## hydroxylated α-Al2O3(0001), with 15.3 bridging OH per nm², O atom (in a molecule with no bond to the surface; bonded to C; accepting 2 H bonds from O) of intact adsorbed HCOOH, coverage 0.73 per nm²
HSE06 ΔSCF on r2SCAN+rVV10 geometries results
O 1s BE (vs. E$_{vac}$ of the adsorbate-free surface, one-point calibration to experiment): 536.89 eV
O 1s relative binding energy (substrate line set to zero): 2.73 eV

## a-SiO$_{2}$ (4.1 OH/nm²), surface O atom (bonded to Si, and to Si of the adsorbate; 0.7 Å below the adsorbate-free surface's top heavy atom; one of 3 alike) beside the adsorbed product of the step O-H* + (O)2Si(SiCl3)Cl* → (O)3Si(SiCl3)* + HCl (earlier: Si2Cl6 binds at O-H and loses Cl as HCl, then the grafted group loses Cl as HCl to another O-H; SiCl3 = trichlorosilyl), surface coverage 0.69 nm⁻²
HSE06 ΔSCF on r2SCAN+rVV10 geometries results
remark: its lab check passed, but had no case like this; one small patch, and a learned potential made the glass; the surface is metastable, as it has a lower form; the product may have lower forms
O 1s BE (vs. E$_{vac}$ of the adsorbate-free surface, one-point calibration to experiment): 538.24 eV
O 1s relative binding energy (substrate line set to zero): 0.07 eV

## bare amorphous InGaZnO4, surface O atom (bonded to Ga, Zn and In; 2.6 Å below the adsorbate-free surface's top heavy atom) beside intact adsorbed RuCp2, coverage 0.86 per nm²
HSE06 ΔSCF on r2SCAN+rVV10 geometries results
remark: its lab check passed, but had no case like this; one small patch, and a learned potential made the glass; a bond of the surface opens
O 1s BE (vs. E$_{vac}$ of the adsorbate-free surface, one-point calibration to experiment): 535.99 eV
O 1s relative binding energy (substrate line set to zero): -0.05 eV

## orthorhombic Hf0.5Zr0.5O2 between W(001) electrodes with 6.0 more O per nm², O atom (bonded to 2 Zr at 2.00 to 2.20 Å and 1 W at 2.23 Å; 2.0 Å into the orthorhombic Hf0.5Zr0.5O2 from the electrode's outer plane that the polarization points towards) in a stack
r2SCAN ΔSCF results
remark: atoms' shifts narrowly missed their lab check; one small model of the interface; the stack has a lower, rebuilt form; the oxide's binding energies are probably too high
oxygen 1s photoelectron binding energy E$_{b}$ below the Fermi level, calibrated to one experimental reference line: 530.17 eV

## hydroxylated anatase TiO2(001), with 4.7 terminal OH per nm², O atom (in C9H21O6Ti; bonded to H and O; donating an H bond to O) of the adsorbed product of the step O-Ti(OiPr)3* + O3 → O-Ti(OiPr)2(OCMe2-OOOH)* (earlier: Ti(OiPr)4 binds at O-H and loses OiPr as iPrOH), coverage 0.78 per nm²
r2SCAN ΔSCF on r2SCAN+rVV10 geometries results
remark: its lab check passed, but had no case like this; the real surface's full reconstruction is left out; the product may have lower forms; less sure, as electrons probably drifted into a level that the hole pulls down
O 1s BE (vs. E$_{vac}$ of the adsorbate-free surface, one-point calibration to experiment): 539.10 eV
O 1s relative binding energy (substrate line set to zero): 3.45 eV
screening component of the substrate-referenced oxygen 1s binding-energy shift: 1.97 eV

## a-Ta$_{2}$O$_{5}$ (4.7 OH/nm²), surface O atom (bonded to H and Ta; 0.3 Å below the surface's top heavy atom)
PBEsol ΔSCF on r2SCAN+rVV10 geometries results
remark: its lab check passed, but had no case like this; one small patch, and a learned potential made the glass; the surface is metastable, as it has a lower form
binding energy E$_{b}$ of the oxygen 1s level with respect to the vacuum level on a scale anchored to one measured peak: 537.31 eV
O 1s relative binding energy (substrate line set to zero): 1.97 eV

## hydroxylated hexagonal La$_{2}$O$_{3}$(0001) surface at a coverage of 10.0 OH nm⁻², O atom (in CH3O3S; bonded to S, and to La of the surface; accepting an H bond from O) of the adsorbed product of the step OH* + MeSO3H → O3SMe* + H2O, surface coverage 0.83 nm⁻²
r2SCAN ΔSCF on r2SCAN+rVV10 geometries results
remark: its lab check passed, but had no case like this; one of several forms of this termination; the surface is metastable, as it has a lower form; the product may have lower forms; a little less sure, as it converged slowly
O 1s BE (vs. E$_{vac}$ of the adsorbate-free surface, one-point calibration to experiment): 536.13 eV

## Si(100)-(2×1), with one H on each dimer atom, O atom (in C5H6F3O2; bonded to H and C; donating an H bond to O) of reacted trifluoroacetylacetone (enol) (turned into C5H6F3O2 (with H from the slab, on Si)), coverage 0.85 per nm²
r2SCAN ΔSCF on r2SCAN+rVV10 geometries results
remark: its lab check passed, but had no case like this; other products may be lower
O 1s BE (vs. E$_{vac}$ of the adsorbate-free surface, one-point calibration to experiment): 537.64 eV

## bare monoclinic HfO2(-111), surface O atom (bonded to H and 2 Hf; donating an H bond to O; 0.1 Å above the adsorbate-free surface's top heavy atom) beside reacted H2O (split into OH (on Hf) and H (on O)), coverage 0.76 per nm²
PBEsol ΔSCF on r2SCAN+rVV10 geometries results
remark: its lab check passed, but had no case like this; other products may be lower
O 1s BE (vs. E$_{vac}$ of the adsorbate-free surface, one-point calibration to experiment): 536.51 eV
O 1s relative binding energy (substrate line set to zero): 0.86 eV

## bare NiSi(010), in the setting Pnma, whose b is the shortest axis, O atom (bonded to W, and to Si of the surface) of intact adsorbed WOCl4, coverage 0.89 per nm²
RPBE ΔSCF on r2SCAN+rVV10 geometries results
remark: its lab check passed, but had no case like this; the thin slab distorts; the surface is metastable, as it has a lower form; at best metastable, as a reacted form is lower
binding energy of the O 1s photoemission line (zero at the Fermi level, calibrated using one measured line): 530.99 eV

## ZrO$_{2}$/SiO$_{2}$ gate stack on Si(001), mean line of the regular O atoms inside the amorphous SiO2 on the channel's upper face in a stack
PBEsol ΔSCF on HSE06 geometries results
remark: one small model of the interface
E$_{B}$(O 1s) relative to the Si VBM, calibrated with one experimental line: 532.42 eV

## clean Cu(111) surface, O atom (bonded to Ru) of intact adsorbed RuO4, surface coverage 1.14 nm⁻²
PBEsol ΔSCF on r2SCAN+rVV10 geometries results
remark: its lab check passed, but had no case like this; a charge-transfer final state, so the main line may lie higher
binding energy of the O 1s photoemission line (zero at the Fermi level, calibrated using one measured line): 529.83 eV

## clean Ru(0001) surface, O atom (in C9H10O3Ru; bonded to C) of reacted tricarbonyl(2,3-dimethylbutadiene)ruthenium (split into C8H10O2Ru (on Ru) and CO (on Ru)), surface coverage 0.99 nm⁻²
r2SCAN ΔSCF on r2SCAN+rVV10 geometries results
remark: its lab check passed, but had no case like this; other products may be lower; a charge-transfer final state, so the main line may lie higher
binding energy of the O 1s photoemission line (zero at the Fermi level, calibrated using one measured line): 532.40 eV

## bare (100) face of MgO, surface O atom (bonded to 5 Mg, and to C of the adsorbate; 0.3 Å above the adsorbate-free surface's top heavy atom) beside intact adsorbed HCOOH, surface coverage 0.71 nm⁻²
PBEsol ΔSCF on r2SCAN+rVV10 geometries results
remark: at best metastable, as a reacted form is lower
O 1s BE (vs. E$_{vac}$ of the adsorbate-free surface, one-point calibration to experiment): 535.82 eV
O 1s relative binding energy (substrate line set to zero): 1.78 eV

## gaseous 2,2,6,6-tetramethyl-3,5-heptanedione (enol) (Hthd), O atom (bonded to H and C; donating an H bond to O), free molecule
PBEsol ΔSCF on r2SCAN+rVV10 geometries results
binding energy E$_{b}$ of the oxygen 1s level with respect to the vacuum level on a scale anchored to one measured peak: 538.34 eV
O 1s binding energy shift relative to O bonded to 2 H in gas-phase H$_{2}$O: -1.56 eV

## Ir(111), with a quarter layer of O in fcc hollows (2×2), O atom (bonded to 3 Ir of the surface) of adsorbed atomic O, coverage 0.98 per nm²
RPBE ΔSCF on r2SCAN+rVV10 geometries results
binding energy of the O 1s photoemission line (zero at the Fermi level, calibrated using one measured line): 530.23 eV

## GaN(0001), with OH on three in four of the top Ga atoms and H2O on the rest, surface O atom (bonded to 2 H and Ga; donating an H bond to Cl, donating an H bond to O; level with the adsorbate-free surface's top heavy atom) beside the adsorbed product of the step O-H* + HfCl4 → O-HfCl3* + HCl, coverage 0.95 per nm²
PBEsol ΔSCF on r2SCAN+rVV10 geometries results
remark: its lab check passed, but had no case like this; the slab has an unscreened polarization field; the surface is metastable, as it has a lower form; the slab's own field lowers the top's lines by roughly 0.2 eV against the substrate's; the product may have lower forms
O 1s BE (vs. E$_{vac}$ of the adsorbate-free surface, one-point calibration to experiment): 538.05 eV

## hydroxylated wurtzite ZnO(0001), with 5.6 bridging OH per nm², surface O atom (bonded to H and 2 Zn; accepting an H bond from O; 0.2 Å above the adsorbate-free surface's top heavy atom) beside reacted H2S (split into SH (on Zn) and H (on O)), coverage 0.92 per nm²
r2SCAN ΔSCF on r2SCAN+rVV10 geometries results
remark: its lab check passed, but had no case like this; the slab has an unscreened polarization field; the slab's own field lowers the top's lines by roughly 0.2 eV against the substrate's; other products may be lower
O 1s BE (vs. E$_{vac}$ of the adsorbate-free surface, one-point calibration to experiment): 534.77 eV
O 1s relative binding energy (substrate line set to zero): 1.50 eV
initial-state part of BE(O 1s) − BE(substrate O 1s): 0.42 eV

## hydroxylated monoclinic ZrO$_{2}$($\bar{1}$11) surface (4.5 bridging OH/nm²), O atom (in C6H17N2OZr; bonded to H and Zr, and to Zr of the surface) of the adsorbed product of the step O-Zr(NEtMe)3* + H2O → O-Zr(NEtMe)2(OH)* + HNEtMe (earlier: Zr(NEtMe)4 binds at O-H and loses NEtMe as HNEtMe), surface coverage 0.75 nm⁻²
r2SCAN ΔSCF on r2SCAN+rVV10 geometries results
remark: its lab check passed, but had no case like this; the product may have lower forms
O 1s BE (vs. E$_{vac}$ of the adsorbate-free surface, one-point calibration to experiment): 536.53 eV
O 1s relative binding energy (substrate line set to zero): 1.87 eV
initial-state part of BE(O 1s) − BE(substrate O 1s): 0.76 eV
screening component of the substrate-referenced oxygen 1s binding-energy shift: 1.11 eV

## clean Rh(111) surface, O atom (bonded to C; one of 2 alike) of intact adsorbed CoCp(CO)2, surface coverage 1.01 nm⁻²
RPBE ΔSCF on r2SCAN+rVV10 geometries results
remark: its lab check passed, but had no case like this; at best metastable, as a reacted form is lower
binding energy of the O 1s photoemission line (zero at the Fermi level, calibrated using one measured line): 531.10 eV

## clean W(110) surface, O atom (bonded to H and C, and to W of the surface; donating an H bond to O) of intact adsorbed hexafluoroacetylacetone (enol), surface coverage 0.88 nm⁻²
RPBE ΔSCF on r2SCAN+rVV10 geometries results
remark: its lab check passed, but had no case like this
binding energy of the O 1s photoemission line (zero at the Fermi level, calibrated using one measured line): 532.80 eV

## amorphous Al$_{2}$O$_{3}$ film with TiN(001) top and bottom electrodes and 5.2 × 10¹⁴ cm⁻² of extra oxygen, O atom (bonded to 1 Ti at 1.70 Å and 1 Al at 1.84 Å with an angle of 172°; 1.9 Å into the amorphous Al2O3 from the electrode's outer plane) in a stack
PBEsol ΔSCF on r2SCAN geometries results
remark: atoms' shifts narrowly missed their lab check; one small model of the interface; the stack has a lower, rebuilt form; the oxide's binding energies are probably too high
oxygen 1s photoelectron binding energy E$_{b}$ below the Fermi level, calibrated to one experimental reference line: 529.50 eV

## bare (110) face of RuAl, O atom (in C2H5O; bonded to C, and to Al and Ru of the surface) of reacted Si(OEt)4 (split into C6H15O3Si (on Al and Ru) and C2H5O (on Al and Ru)), surface coverage 1.00 nm⁻²
RPBE ΔSCF on r2SCAN+rVV10 geometries results
remark: its lab check passed, but had no case like this; other products may be lower
binding energy of the O 1s photoemission line (zero at the Fermi level, calibrated using one measured line): 531.15 eV

## uncovered (111) face of Y$_{2}$O$_{3}$ in its bixbyite form, O atom (in C2H3O2; bonded to C, and to 2 Y of the surface) of reacted acetic acid (split into C2H3O2 (on Y) and H (on O)), surface coverage 0.52 nm⁻²
HSE06 ΔSCF on r2SCAN+rVV10 geometries results
remark: its lab check passed, but had no case like this; other products may be lower
O 1s BE (vs. E$_{vac}$ of the adsorbate-free surface, one-point calibration to experiment): 536.76 eV
O 1s relative binding energy (substrate line set to zero): 3.01 eV

## hydroxylated tetragonal SrTiO3(001), SrO-ended, with 3.3 OH that bridge two Sr and 3.3 lattice OH per nm²
PBEsol ΔSCF on r2SCAN+rVV10 geometries results
remark: its lab check passed, but had no case like this; the real surface's full reconstruction is left out; the surface is metastable, as it has a lower form
vacuum-referenced O 1s XPS binding energy of the interior component at a depth of roughly 5 Å (calibrated to a single measured peak): 532.71 eV

## Mo(110), with half a layer of O in threefold hollows (2×1), surface O atom (bonded to 3 Mo, and to Si of the adsorbate; 0.3 Å above the adsorbate-free surface's top heavy atom) beside the adsorbed product of the step SiMe3(NMe2) → SiMe3* + NMe2*, coverage 0.89 per nm²
r2SCAN ΔSCF on r2SCAN+rVV10 geometries results
remark: its lab check passed, but had no case like this; the product may have lower forms
binding energy of the O 1s photoemission line (zero at the Fermi level, calibrated using one measured line): 531.36 eV

## β-Si$_{3}$N$_{4}$(0001) termination carrying 6.0 NH$_{2}$ + 6.0 NH per nm², O atom (bonded to C and Hf; one of 4 alike) of intact adsorbed Hf(OEt)4, surface coverage 0.67 nm⁻²
HSE06 ΔSCF on r2SCAN+rVV10 geometries results
remark: its lab check passed, but had no case like this
O 1s BE (vs. E$_{vac}$ of the adsorbate-free surface, one-point calibration to experiment): 535.14 eV